MS2 gives the point defect Bi_{Ge} in orthorhombic ordered Sn₁.₅GeSi₀.₅N₄ (Imm2) (1 of 4 replaced) (remark: doubtful) a net spin moment of the cell of 0.185 μB and a largest spin moment on one atom of 0.027 μB.
r²SCAN gives O substituting for N (site 2 of 7) in Y3Sc2Al2N7 (R3m) (1 in 21) (remark: doubtful) a net spin moment of the cell of 0.369 μB and a largest spin moment on one atom of 0.029 μB.